amorphous gallium zinc oxide with an atomic Ga:Zn ratio of 5:1, O atom (bonded to 2 Ga and 1 Zn; 2.78 Å from the defect) at an O vacancy holding one H (charge -1; as H on metal; the missing O was bonded to 3 Ga; nearest metals Ga at 1.8 Å, Ga at 1.8 Å, Ga at 2.5 Å, Ga at 3.4 Å and Ga at 3.7 Å) by r2SCAN (remark: such values missed their lab check; a learned potential made the glass; metals trap two of the electrons) → ¹⁷O NMR quadrupolar coupling parameter C_Q 6.22 MHz, ηQ 0.43
amorphous In-Zn oxide (In:Zn = 2:1), O atom (bonded to 2 In and 2 Zn at 2.00 to 2.23 Å), defect-free, quenched sample 7 by HSE06 on r²SCAN geometries (remark: such values missed their lab check; a learned potential made the glass) → ¹⁷O NMR quadrupolar coupling parameter C_Q -2.80 MHz
amorphous In-Ga-Zn oxide (In:Ga:Zn = 3:1:1), O atom (bonded to 1 In, 1 Ga and 2 Zn; 2.93 Å from the defect) at an O vacancy with one H 4.0 Å away (charge -1; as H on metal; the missing O was bonded to 2 In and 2 Zn; the metals nearest to the vacant site are Ga at 1.6 Å, In at 1.6 Å, Zn at 2.1 Å, Ga at 3.2 Å and Zn at 3.4 Å) by HSE06 on r²SCAN geometries (remark: such values missed their lab check; a learned potential made the glass; it may ionize in a larger cell; metals trap two of the electrons, and in HSE06 such forms are almost never as stable as charge +1; the sign means little, as η is near 1) → ¹⁷O NMR quadrupolar coupling parameter C_Q 2.68 MHz
amorphous indium gallium oxide with an atomic In:Ga ratio of 1:1, O atom (bonded to 3 Ga at 1.89 to 1.92 Å), defect-free, quenched sample 7 by HSE06 on r²SCAN geometries (remark: such values missed their lab check; a learned potential made the glass) → ¹⁷O NMR quadrupolar coupling parameter C_Q 6.48 MHz
amorphous In-Ga-Zn oxide (In:Ga:Zn = 2:3:1), O atom (bonded to 1 In and 2 Ga at 1.83 to 2.13 Å) (the lower in coupling of 2 such), defect-free, quenched sample 7 by r2SCAN (remark: such values missed their lab check; a learned potential made the glass) → ¹⁷O NMR quadrupolar coupling parameter C_Q 4.56 MHz, ηQ 0.34
amorphous Ga-Zn oxide (Ga:Zn = 1:1), O atom (bonded to 2 Ga and 2 Zn at 1.92 to 2.14 Å) (the higher in coupling of 2 such), defect-free, quenched sample 4 by r2SCAN (remark: such values missed their lab check; a learned potential made the glass) → ¹⁷O NMR quadrupolar coupling parameter C_Q 3.17 MHz, ηQ 0.58
amorphous In-Ga-Zn oxide (In:Ga:Zn = 2:1:2), O atom (bonded to 2 In and 1 Ga at 1.85 to 2.07 Å), defect-free, quenched sample 6 by r2SCAN (remark: such values missed their lab check; a learned potential made the glass) → ¹⁷O NMR quadrupolar coupling parameter C_Q 4.79 MHz, ηQ 0.38
amorphous indium zinc oxide with an atomic In:Zn ratio of 1:1, O atom (bonded to 1 In and 3 Zn; 2.73 Å from the defect) at an O vacancy (charge +2; the missing O was bonded to 2 In and 2 Zn; nearest metals Zn at 2.4 Å, In at 2.5 Å, Zn at 2.7 Å, In at 2.8 Å and Zn at 2.9 Å) by r2SCAN (remark: such values missed their lab check; a learned potential made the glass) → ¹⁷O NMR quadrupolar coupling parameter C_Q -2.44 MHz, ηQ 0.70
amorphous indium gallium oxide with an atomic In:Ga ratio of 2:1, O atom (bonded to 4 In; 3.32 Å from the defect) at an O vacancy (charge 0; the missing O was bonded to 1 In and 2 Ga; nearest metals Ga at 1.7 Å, Ga at 2.0 Å, In at 2.4 Å, In at 2.9 Å and Ga at 3.7 Å) by r2SCAN (remark: such values missed their lab check; a learned potential made the glass; it may ionize in a larger cell; the sign means little, as η is near 1) → ¹⁷O NMR quadrupolar coupling parameter C_Q -2.25 MHz, ηQ 0.94
amorphous indium gallium oxide with an atomic In:Ga ratio of 1:5, O atom (bonded to 2 In and 1 Ga; 2.29 Å from the defect) at interstitial H (charge -1; as H on metal; nearest metals In at 1.8 Å, In at 2.0 Å, Ga at 2.8 Å, Ga at 2.8 Å and In at 3.2 Å) by r2SCAN (remark: such values missed their lab check; a learned potential made the glass; usually not the lowest form at this charge; includes a lasting rearrangement of the glass) → ¹⁷O NMR quadrupolar coupling parameter C_Q 6.04 MHz, ηQ 0.67
amorphous indium zinc oxide with an atomic In:Zn ratio of 1:2, O atom (bonded to 1 In and 3 Zn; 3.59 Å from the defect) at an O vacancy holding one H (charge -1; as H on metal; the missing O was bonded to 4 Zn; nearest metals Zn at 1.7 Å, Zn at 1.7 Å, Zn at 1.9 Å, Zn at 2.3 Å and Zn at 3.2 Å) by HSE06 on r²SCAN geometries (remark: such values missed their lab check; a learned potential made the glass; it may ionize in a larger cell; metals trap two of the electrons, and in HSE06 such forms are almost never as stable as charge +1) → ¹⁷O NMR quadrupolar coupling parameter C_Q 3.43 MHz
amorphous indium gallium oxide with an atomic In:Ga ratio of 1:2, O atom (bonded to 3 Ga; 2.88 Å from the defect) at an O vacancy holding one H (charge +1; as H on metal; the missing O was bonded to 3 Ga; nearest metals Ga at 1.6 Å, Ga at 2.8 Å, Ga at 2.9 Å, In at 3.1 Å and Ga at 3.5 Å) by HSE06 on r²SCAN geometries (remark: such values missed their lab check; a learned potential made the glass) → ¹⁷O NMR quadrupolar coupling parameter C_Q 5.38 MHz
amorphous indium zinc oxide with an atomic In:Zn ratio of 1:3, O atom (bonded to 4 Zn; 2.65 Å from the defect) at an O vacancy with one H 3.9 Å away (charge -1; as H on metal; the missing O was bonded to 1 In and 3 Zn; the metals nearest to the vacant site are Zn at 1.5 Å, Zn at 1.7 Å, Zn at 1.8 Å, Zn at 2.6 Å and Zn at 2.9 Å) by r2SCAN (remark: such values missed their lab check; a learned potential made the glass; metals trap two of the electrons, and in HSE06 such forms are almost never as stable as charge +1) → ¹⁷O NMR quadrupolar coupling parameter C_Q 4.06 MHz, ηQ 0.41
amorphous Ga-Zn oxide (Ga:Zn = 1:2), O atom (bonded to 1 Ga and 3 Zn; 3.94 Å from the defect) at interstitial H (charge +1; as a hydroxyl; nearest metals Zn at 2.2 Å, Ga at 2.5 Å, Zn at 2.5 Å, Zn at 2.9 Å and Ga at 3.0 Å) by r2SCAN (remark: such values missed their lab check; a learned potential made the glass; the sign means little, as η is near 1) → ¹⁷O NMR quadrupolar coupling parameter C_Q -2.46 MHz, ηQ 0.95
non-crystalline InGaZnO₄ formed by cooling at 270 kelvin per picosecond, O atom (bonded to 2 In and 2 Zn; to 2 In and 1 Zn without the defect; 2.73 Å from the defect) at an O vacancy with one H 3.0 Å away (charge -1; as H on metal; the missing O was bonded to 1 In, 1 Ga and 1 Zn; the metals nearest to the vacant site are Zn at 1.6 Å, In at 2.0 Å, Ga at 2.5 Å, Zn at 3.1 Å and Zn at 3.5 Å) by r2SCAN (remark: such values missed their lab check; a learned potential made the glass; it may ionize in a larger cell; metals trap two of the electrons, and in HSE06 such forms are almost never as stable as charge +1; includes a lasting rearrangement of the glass) → ¹⁷O NMR quadrupolar coupling parameter C_Q 1.10 MHz, ηQ 0.22
a-InGaZnO (In:Ga:Zn = 5:1:3), O atom (bonded to 1 Ga and 3 Zn; 3.58 Å from the defect) at interstitial H (charge -1; as H on metal; nearest metals Zn at 1.7 Å, In at 1.9 Å, In at 2.7 Å, In at 3.3 Å and Ga at 3.3 Å) by LAK on r²SCAN geometries (remark: such values missed their lab check; a learned potential made the glass; usually not the lowest form at this charge; the sign means little, as η is near 1) → ¹⁷O NMR quadrupolar coupling parameter C_Q 2.70 MHz
amorphous gallium zinc oxide with an atomic Ga:Zn ratio of 1:5, O atom (bonded to 1 Ga and 3 Zn; 2.97 Å from the defect) at an O vacancy holding two H (charge +2; as one H on metal and a hydroxyl; the missing O was bonded to 1 Ga and 3 Zn; nearest metals Ga at 1.8 Å, Zn at 1.9 Å, Zn at 2.5 Å, Ga at 3.2 Å and Zn at 3.2 Å) by r2SCAN (remark: such values missed their lab check; a learned potential made the glass) → ¹⁷O NMR quadrupolar coupling parameter C_Q 3.80 MHz, ηQ 0.24
amorphous In-Ga-Zn oxide (In:Ga:Zn = 1:4:1), O atom (bonded to 3 Ga; 3.02 Å from the defect) at an O vacancy holding one H (charge -1; as H on metal; the missing O was bonded to 3 Ga; nearest metals Ga at 1.5 Å, Ga at 2.1 Å, Ga at 2.4 Å, Ga at 3.7 Å and Ga at 3.8 Å) by HSE06 on r²SCAN geometries (remark: such values missed their lab check; a learned potential made the glass; metals trap two of the electrons, and in HSE06 such forms are almost never as stable as charge +1) → ¹⁷O NMR quadrupolar coupling parameter C_Q 6.11 MHz
a-InGaZnO (In:Ga:Zn = 1:2:1), O atom (bonded to 2 Ga and 1 Zn at 1.83 to 1.96 Å), defect-free, quenched sample 8 by HSE06 on r²SCAN geometries (remark: such values missed their lab check; a learned potential made the glass) → ¹⁷O NMR quadrupolar coupling parameter C_Q 5.19 MHz
amorphous indium zinc oxide with an atomic In:Zn ratio of 1:5, O atom (bonded to 4 Zn; 3.32 Å from the defect) at an O vacancy holding one H (charge +1; as H on metal; the missing O was bonded to 4 Zn; nearest metals Zn at 1.9 Å, Zn at 1.9 Å, Zn at 2.1 Å, Zn at 2.6 Å and Zn at 3.2 Å) by LAK on r²SCAN geometries (remark: such values missed their lab check; a learned potential made the glass) → ¹⁷O NMR quadrupolar coupling parameter C_Q -2.49 MHz
In₂O₃ (amorphous), O atom (bonded to 4 In at 2.12 to 2.24 Å), defect-free, quenched sample 7 by r2SCAN (remark: such values missed their lab check; a learned potential made the glass) → ¹⁷O NMR quadrupolar coupling parameter C_Q -1.62 MHz, ηQ 0.80
amorphous In-Ga-Zn oxide (In:Ga:Zn = 1:1:2), O atom (bonded to 1 In, 1 Ga and 1 Zn; 2.78 Å from the defect) at an O vacancy holding one H (charge +1; as H on metal; the missing O was bonded to 1 In, 1 Ga and 2 Zn; nearest metals Ga at 1.8 Å, Zn at 2.2 Å, In at 2.5 Å, Zn at 2.9 Å and Ga at 3.2 Å) by LAK on r²SCAN geometries (remark: such values missed their lab check; a learned potential made the glass) → ¹⁷O NMR quadrupolar coupling parameter C_Q 3.18 MHz
amorphous indium gallium oxide with an atomic In:Ga ratio of 3:1, O atom (bonded to 4 In at 2.08 to 2.25 Å), defect-free, quenched sample 6 by r2SCAN (remark: such values missed their lab check; a learned potential made the glass) → ¹⁷O NMR quadrupolar coupling parameter C_Q -2.01 MHz, ηQ 0.75
amorphous Ga2O3, O atom (bonded to 3 Ga; 2.99 Å from the defect) at an O vacancy (charge 0; the missing O was bonded to 3 Ga; nearest metals Ga at 1.4 Å, Ga at 1.8 Å, Ga at 2.2 Å, Ga at 2.8 Å and Ga at 3.0 Å) by HSE06 on r²SCAN geometries (remark: such values missed their lab check; a learned potential made the glass) → ¹⁷O NMR quadrupolar coupling parameter C_Q 4.67 MHz